First-principles data

With scalar-relativistic Hartree-Fock, we obtain for an isolated pair of neutral He and As atoms (lowest electronic state found, classical scattering by the repulsive part of the potential, by centre-of-mass energy) (remark: not checked against measurements) a cross section for momentum transfer at an energy of 100 eV of 1.39 Å², a cross section for momentum transfer at an energy of 300 eV of 0.664 Å², a cross section for momentum transfer at an energy of 1000 eV of 0.247 Å² and a cross section for momentum transfer at an energy of 3000 eV of 0.0892 Å². Calculations on the P–La pair (neutral atoms, isolated) (lowest-energy state found, classical scattering from the repulsive branch, as a function of c.m. collision energy) with scalar-relativistic Hartree-Fock (remark: not checked against measurements) yield a cross section for momentum transfer at an energy of 100 eV of 4.74 Å², a cross section for momentum transfer at an energy of 300 eV of 2.77 Å², a cross section for momentum transfer at an energy of 1000 eV of 1.33 Å² and a cross section for momentum transfer at an energy of 3000 eV of 0.636 Å². Calculations on the Ga–Mo pair (neutral atoms, isolated) (lowest-energy state found, classical scattering from the repulsive branch, as a function of c.m. collision energy) with scalar-relativistic r2SCAN (remark: not checked against measurements) yield a cross section for momentum transfer at an energy of 100 eV of 4.27 Å², a cross section for momentum transfer at an energy of 300 eV of 2.64 Å², a cross section for momentum transfer at an energy of 1000 eV of 1.43 Å² and a cross section for momentum transfer at an energy of 3000 eV of 0.777 Å². Calculations on the N–Ni pair (neutral atoms, isolated) (lowest-energy state found, classical scattering from the repulsive branch, as a function of c.m. collision energy) with scalar-relativistic CCSD(T) (remark: not checked against measurements) yield a cross section for momentum transfer at an energy of 100 eV of 1.89 Å², a cross section for momentum transfer at an energy of 300 eV of 1.11 Å², a cross section for momentum transfer at an energy of 1000 eV of 0.557 Å² and a cross section for momentum transfer at an energy of 3000 eV of 0.237 Å². With scalar-relativistic r2SCAN, we obtain for the Mn–Ir pair (neutral atoms, isolated) (lowest-energy state found, classical scattering from the repulsive branch, as a function of c.m. collision energy) (remark: not checked against measurements) a cross section for momentum transfer at an energy of 100 eV of 4.00 Å², a cross section for momentum transfer at an energy of 300 eV of 2.66 Å², a cross section for momentum transfer at an energy of 1000 eV of 1.56 Å² and a cross section for momentum transfer at an energy of 3000 eV of 0.865 Å². Calculations on an isolated pair of neutral Mg and Cd atoms (lowest electronic state found, classical scattering by the repulsive part of the potential, by centre-of-mass energy) with scalar-relativistic LDA (remark: not checked against measurements) yield a cross section for momentum transfer at an energy of 100 eV of 3.67 Å², a cross section for momentum transfer at an energy of 300 eV of 2.20 Å², a cross section for momentum transfer at an energy of 1000 eV of 1.08 Å² and a cross section for momentum transfer at an energy of 3000 eV of 0.516 Å². Calculations on the Ca–In pair (neutral atoms, isolated) (lowest-energy state found, classical scattering from the repulsive branch, as a function of c.m. collision energy) with scalar-relativistic r2SCAN (remark: not checked against measurements) yield a cross section for momentum transfer at an energy of 100 eV of 4.55 Å², a cross section for momentum transfer at an energy of 300 eV of 2.67 Å², a cross section for momentum transfer at an energy of 1000 eV of 1.40 Å² and a cross section for momentum transfer at an energy of 3000 eV of 0.700 Å². With scalar-relativistic CCSD(T), we obtain for the Xe–Tl pair (neutral atoms, isolated) (lowest-energy state found, classical scattering from the repulsive branch, as a function of c.m. collision energy) (remark: not checked against measurements; less sure, as one determinant describes the pair poorly) a cross section for momentum transfer at an energy of 1000 eV of 2.37 Å² and a cross section for momentum transfer at an energy of 3000 eV of 1.32 Å². Calculations on the Re–Bi pair (neutral atoms, isolated) (lowest-energy state found, classical scattering from the repulsive branch, as a function of c.m. collision energy) with scalar-relativistic LDA (remark: not checked against measurements) yield a cross section for momentum transfer at an energy of 100 eV of 6.03 Å², a cross section for momentum transfer at an energy of 300 eV of 3.98 Å², a cross section for momentum transfer at an energy of 1000 eV of 2.34 Å² and a cross section for momentum transfer at an energy of 3000 eV of 1.36 Å². With scalar-relativistic CCSD(T), we obtain for the Zn–Ir pair (neutral atoms, isolated) (lowest-energy state found, classical scattering from the repulsive branch, as a function of c.m. collision energy) (remark: not checked against measurements; less sure, as one determinant describes the pair poorly) a cross section for momentum transfer at an energy of 100 eV of 4.46 Å². With scalar-relativistic Hartree-Fock, we obtain for the B–Zr pair (neutral atoms, isolated) (lowest-energy state found, classical scattering from the repulsive branch, as a function of c.m. collision energy) (remark: not checked against measurements) a cross section for momentum transfer at an energy of 100 eV of 2.42 Å², a cross section for momentum transfer at an energy of 300 eV of 1.36 Å², a cross section for momentum transfer at an energy of 1000 eV of 0.604 Å² and a cross section for momentum transfer at an energy of 3000 eV of 0.253 Å². With scalar-relativistic ωB97M-V, we obtain for the Se–Kr pair (neutral atoms, isolated) (lowest-energy state found, classical scattering from the repulsive branch, as a function of c.m. collision energy) (remark: not checked against measurements) a cross section for momentum transfer at an energy of 100 eV of 4.55 Å², a cross section for momentum transfer at an energy of 300 eV of 2.74 Å², a cross section for momentum transfer at an energy of 1000 eV of 1.46 Å² and a cross section for momentum transfer at an energy of 3000 eV of 0.763 Å². Calculations on an isolated pair of neutral Sc and Te atoms (lowest electronic state found, classical scattering by the repulsive part of the potential, by centre-of-mass energy) with scalar-relativistic Hartree-Fock (remark: not checked against measurements) yield a cross section for momentum transfer at an energy of 100 eV of 5.00 Å², a cross section for momentum transfer at an energy of 300 eV of 2.95 Å², a cross section for momentum transfer at an energy of 1000 eV of 1.47 Å² and a cross section for momentum transfer at an energy of 3000 eV of 0.739 Å². With scalar-relativistic CCSD(T), we obtain for the Sn + Sn system (two neutral atoms in free space) (lowest-energy state found, classical scattering from the repulsive branch, as a function of c.m. collision energy) (remark: not checked against measurements) a cross section for momentum transfer at an energy of 100 eV of 5.43 Å² and a cross section for momentum transfer at an energy of 300 eV of 3.60 Å². With scalar-relativistic MP2, we obtain for an isolated pair of neutral H and C atoms (lowest electronic state found, classical scattering by the repulsive part of the potential, by centre-of-mass energy) (remark: not checked against measurements) a cross section for momentum transfer at an energy of 100 eV of 0.375 Å², a cross section for momentum transfer at an energy of 300 eV of 0.128 Å² and a cross section for momentum transfer at an energy of 1000 eV of 0.0279 Å². Calculations on the Br–Tl pair (neutral atoms, isolated) (lowest-energy state found, classical scattering from the repulsive branch, as a function of c.m. collision energy) with scalar-relativistic r2SCAN (remark: not checked against measurements) yield a cross section for momentum transfer at an energy of 100 eV of 5.22 Å², a cross section for momentum transfer at an energy of 300 eV of 3.37 Å², a cross section for momentum transfer at an energy of 1000 eV of 1.93 Å² and a cross section for momentum transfer at an energy of 3000 eV of 1.05 Å². Calculations on an isolated pair of neutral Li and As atoms (lowest electronic state found, classical scattering by the repulsive part of the potential, by centre-of-mass energy) with scalar-relativistic Hartree-Fock (remark: not checked against measurements) yield a cross section for momentum transfer at an energy of 100 eV of 1.73 Å², a cross section for momentum transfer at an energy of 300 eV of 0.882 Å², a cross section for momentum transfer at an energy of 1000 eV of 0.346 Å² and a cross section for momentum transfer at an energy of 3000 eV of 0.130 Å². Calculations on an isolated pair of neutral Pd and Ba atoms (lowest electronic state found, classical scattering by the repulsive part of the potential, by centre-of-mass energy) with scalar-relativistic Hartree-Fock (remark: not checked against measurements) yield a cross section for momentum transfer at an energy of 100 eV of 5.30 Å², a cross section for momentum transfer at an energy of 300 eV of 3.54 Å², a cross section for momentum transfer at an energy of 1000 eV of 2.05 Å² and a cross section for momentum transfer at an energy of 3000 eV of 1.10 Å². With scalar-relativistic ωB97M-V, we obtain for the Cd–Hf pair (neutral atoms, isolated) (lowest-energy state found, classical scattering from the repulsive branch, as a function of c.m. collision energy) (remark: not checked against measurements) a cross section for momentum transfer at an energy of 100 eV of 5.30 Å², a cross section for momentum transfer at an energy of 300 eV of 3.40 Å², a cross section for momentum transfer at an energy of 1000 eV of 1.98 Å² and a cross section for momentum transfer at an energy of 3000 eV of 1.12 Å². With scalar-relativistic Hartree-Fock, we obtain for the Se–Sb pair (neutral atoms, isolated) (lowest-energy state found, classical scattering from the repulsive branch, as a function of c.m. collision energy) (remark: not checked against measurements) a cross section for momentum transfer at an energy of 100 eV of 5.00 Å², a cross section for momentum transfer at an energy of 300 eV of 3.12 Å², a cross section for momentum transfer at an energy of 1000 eV of 1.74 Å² and a cross section for momentum transfer at an energy of 3000 eV of 0.906 Å². With scalar-relativistic Hartree-Fock, we obtain for the Ca–Kr pair (neutral atoms, isolated) (lowest-energy state found, classical scattering from the repulsive branch, as a function of c.m. collision energy) (remark: not checked against measurements) a cross section for momentum transfer at an energy of 100 eV of 4.65 Å², a cross section for momentum transfer at an energy of 300 eV of 2.59 Å², a cross section for momentum transfer at an energy of 1000 eV of 1.22 Å² and a cross section for momentum transfer at an energy of 3000 eV of 0.589 Å². Calculations on the N–P pair (neutral atoms, isolated) (lowest-energy state found, classical scattering from the repulsive branch, as a function of c.m. collision energy) with scalar-relativistic LDA (remark: not checked against measurements) yield a cross section for momentum transfer at an energy of 100 eV of 1.98 Å², a cross section for momentum transfer at an energy of 300 eV of 1.03 Å², a cross section for momentum transfer at an energy of 1000 eV of 0.426 Å² and a cross section for momentum transfer at an energy of 3000 eV of 0.165 Å². Calculations on the He–Ar pair (neutral atoms, isolated) (lowest-energy state found, classical scattering from the repulsive branch, as a function of c.m. collision energy) with scalar-relativistic CCSD(T) (remark: the same calculation in r2SCAN missed its lab check on noble gases' repulsion below 80 eV) yield a cross section for momentum transfer at an energy of 100 eV of 1.28 Å², a cross section for momentum transfer at an energy of 300 eV of 0.566 Å², a cross section for momentum transfer at an energy of 1000 eV of 0.191 Å² and a cross section for momentum transfer at an energy of 3000 eV of 0.0552 Å². With scalar-relativistic PBE0, we obtain for the Ca–Se pair (neutral atoms, isolated) (lowest-energy state found, classical scattering from the repulsive branch, as a function of c.m. collision energy) (remark: not checked against measurements) a cross section for momentum transfer at an energy of 100 eV of 4.04 Å², a cross section for momentum transfer at an energy of 300 eV of 2.38 Å², a cross section for momentum transfer at an energy of 1000 eV of 1.15 Å² and a cross section for momentum transfer at an energy of 3000 eV of 0.567 Å².